* amorphous ternary oxide containing gallium and zinc in a mole ratio of 1 to 5, O atom (bonded to 3 Zn; to 4 Zn without the defect; 2.67 Å from the defect) at an O vacancy holding one H (charge +1; as H on metal; the missing O was bonded to 4 Zn; nearest metals Zn at 1.9 Å, Zn at 2.0 Å, Zn at 2.0 Å, Zn at 2.4 Å and Zn at 3.1 Å): r2SCAN (remark: not checked against measurements; a learned potential made the glass; without the cell's charged background, about 0.2 eV higher per unit of positive charge; with the core hole its sign may differ) initial-state O 1s binding-energy shift (relative to its element's mean in the defect-free film) 0.10 eV, initial-state O 1s binding-energy shift (relative to the same atom without the defect) -0.06 eV
* amorphous ternary oxide containing indium and gallium in a mole ratio of 1 to 5, O atom (bonded to 3 Ga; 3.76 Å from the defect) at interstitial H (charge +1; as a hydroxyl; nearest metals Ga at 2.5 Å, In at 2.6 Å, Ga at 2.6 Å, In at 2.6 Å and Ga at 2.7 Å): r2SCAN (remark: not checked against measurements; a learned potential made the glass; without the cell's charged background, about 0.2 eV higher per unit of positive charge; with the core hole its sign may differ) initial-state O 1s binding-energy shift (relative to its element's mean in the defect-free film) 0.23 eV, initial-state O 1s binding-energy shift (relative to the same atom without the defect) 0.11 eV
* amorphous ternary oxide containing gallium and zinc in a mole ratio of 1 to 1, O atom (bonded to 2 Ga and 1 Zn; 1.60 Å from the defect) at an O vacancy (charge 0; the missing O was bonded to 3 Ga; nearest metals Ga at 1.5 Å, Ga at 1.9 Å, Ga at 2.1 Å, Zn at 3.2 Å and Zn at 3.6 Å): r2SCAN (remark: not checked against measurements; a learned potential made the glass; includes a lasting rearrangement of the glass; with the core hole its sign may differ) initial-state O 1s binding-energy shift (relative to its element's mean in the defect-free film) -0.16 eV, initial-state O 1s binding-energy shift (relative to the same atom without the defect) -0.07 eV
* amorphous ternary oxide containing indium and gallium in a mole ratio of 2 to 1, O atom (bonded to 1 In and 2 Ga; 2.67 Å from the defect) at interstitial H (charge -1; as a hydroxyl; nearest metals In at 2.4 Å, In at 2.5 Å, In at 2.5 Å, In at 2.6 Å and Ga at 3.0 Å): r2SCAN (remark: not checked against measurements; a learned potential made the glass; metals trap two of the electrons, and in HSE06 such forms are almost never as stable as charge +1; includes a lasting rearrangement of the glass; without the cell's charged background, about 0.2 eV higher per unit of positive charge; with the core hole its sign may differ) initial-state O 1s binding-energy shift (relative to its element's mean in the defect-free film) 0.30 eV, initial-state O 1s binding-energy shift (relative to the same atom without the defect) -0.25 eV
* amorphous multicomponent oxide with In, Ga and Zn cations in a mole ratio of 3:2:1, O atom (bonded to 2 In and 1 Ga; 3.57 Å from the defect) at interstitial H (charge -1; as H on metal; nearest metals Ga at 1.6 Å, Ga at 2.9 Å, In at 3.0 Å, Zn at 3.5 Å and Ga at 3.5 Å): r2SCAN (remark: not checked against measurements; a learned potential made the glass; usually not the lowest form at this charge; without the cell's charged background, about 0.2 eV higher per unit of positive charge; with the core hole its sign may differ) initial-state O 1s binding-energy shift (relative to its element's mean in the defect-free film) -0.21 eV, initial-state O 1s binding-energy shift (relative to the same atom without the defect) -0.10 eV
* amorphous ternary oxide containing indium and gallium in a mole ratio of 1 to 2, O atom (bonded to 1 In and 2 Ga; 2.43 Å from the defect) at an O vacancy holding two H (charge +2; as one H on metal and a hydroxyl; the missing O was bonded to 3 Ga; nearest metals Ga at 1.8 Å, Ga at 2.3 Å, Ga at 2.7 Å, Ga at 3.0 Å and Ga at 3.0 Å): r2SCAN (remark: not checked against measurements; a learned potential made the glass; without the cell's charged background, about 0.2 eV higher per unit of positive charge; with the core hole its sign may differ) initial-state O 1s binding-energy shift (relative to its element's mean in the defect-free film) 0.55 eV, initial-state O 1s binding-energy shift (relative to the same atom without the defect) 0.25 eV